A neutral O interstitial in W5Mo3 in Pmm2 (32-atom cell) was studied in r²SCAN, where its maximum host-atom displacement Δr_max equals 0.315 Å.
Within r²SCAN, a neutral C interstitial in NaBa3Ru2O9 in P-3m1 (30-atom cell) is found to have a maximum host-atom displacement Δr_max of 0.669 Å.
A neutral interstitial O atom in tetragonal Ru6IrAg in No. 123 (32-atom supercell) was studied in r²SCAN, where its maximum host-atom displacement Δr_max equals 0.188 Å.
A neutral interstitial O atom in orthorhombic Mg2YAg in No. 63 (32-atom supercell) was studied in r²SCAN, where its maximum host-atom displacement Δr_max equals 0.178 Å.
A neutral Sb interstitial in tetragonal ordered Ca4Sb2.5P0.5 in No. 82 (28-atom supercell) was studied in r²SCAN, where its maximum host-atom displacement Δr_max equals 3.140 Å.
Within r2SCAN+D3(BJ), a neutral Ar interstitial in LiH3NI in P21 (48-atom cell) is found to have a maximum host-atom displacement Δr_max of 0.897 Å.
A neutral Ne interstitial in YZn2Al2 in I4/mmm (25-atom cell) was studied in r²SCAN, where its maximum host-atom displacement Δr_max equals 0.699 Å.
A neutral interstitial F atom in orthorhombic Si5C in No. 36 (60-atom supercell) was studied in r²SCAN, where its maximum host-atom displacement Δr_max equals 0.264 Å.
Within PBEsol, a neutral interstitial F atom in cubic MnZnFe4O8 in No. 216 (28-atom supercell) is found to have a maximum host-atom displacement Δr_max of 0.167 Å.
A neutral Mo interstitial in monoclinic NbMo3S7Se in No. 6 (24-atom supercell) was studied in r2SCAN+D3(BJ) (remark: doubtful: the cells may differ in a second way, such as a distortion that only some of them made, so their differences needn't come from the stated change), where its maximum host-atom displacement Δr_max equals 0.995 Å.
A neutral interstitial H atom in tetragonal TiCoNi2Al4 in No. 123 (32-atom supercell) was studied in r²SCAN, where its maximum host-atom displacement Δr_max equals 0.147 Å.
Within r²SCAN, a neutral N interstitial in Y8NSe3S3 in R-3m (30-atom cell) is found to have a maximum host-atom displacement Δr_max of 0.567 Å.
Within r2SCAN+D3(BJ), a neutral Sb interstitial in trigonal Bi4Sb2SeTe8 in No. 156 (45-atom supercell) is found to have a maximum host-atom displacement Δr_max of 0.468 Å.
A neutral interstitial H atom in tetragonal La5Zn3 in No. 123 (32-atom supercell) was studied in r²SCAN, where its maximum host-atom displacement Δr_max equals 0.094 Å.
Within r²SCAN, neutral Al on the La site (next to 2 Al, 6 Ga and 4 La) in triclinic La3Ga3Al in No. 2 (28-atom supercell) (remark: doubtful: a reported test of magnetic order or of stability may not show what is said of it) is found to have a maximum host-atom displacement Δr_max of 1.885 Å.
Within r²SCAN, a neutral interstitial N atom in tetragonal Pt5TlP in No. 123 (28-atom supercell) is found to have a maximum host-atom displacement Δr_max of 0.644 Å.
Within r²SCAN, a neutral Co vacancy in Co2Pd3 in R-3m (35-atom cell) (remark: doubtful: the cells may differ in a second way, such as a distortion that only some of them made, so their differences needn't come from the stated change) is found to have a maximum host-atom displacement Δr_max of 0.184 Å.
A neutral S interstitial in orthorhombic SrLaAgS2Te in No. 63 (36-atom supercell) was studied in HSE06, where its maximum host-atom displacement Δr_max equals 1.422 Å.
Within r²SCAN, a neutral Ge interstitial in tetragonal Y2Ni4SnGe3 in No. 115 (30-atom supercell) is found to have a maximum host-atom displacement Δr_max of 1.129 Å.
A neutral Li interstitial in Sc5In3N8 in Amm2 (32-atom cell) was studied in r²SCAN, where its maximum host-atom displacement Δr_max equals 0.269 Å.
Within r²SCAN, a neutral vanadium interstitial in rhombohedral Ti6VMoC4 in No. 160 (24-atom supercell) is found to have a maximum host-atom displacement Δr_max of 0.445 Å.
Within r²SCAN, a neutral interstitial He atom in tetragonal SrPdZnGe2 in No. 119 (25-atom supercell) is found to have a maximum host-atom displacement Δr_max of 0.113 Å.
Within PBEsol, a neutral Mo interstitial in MoZnInF6 in P312 (27-atom cell) is found to have a maximum host-atom displacement Δr_max of 1.159 Å.
A neutral interstitial F atom in rock-salt indium(III) nitride (32-atom supercell) was studied in r²SCAN, where its maximum host-atom displacement Δr_max equals 1.718 Å.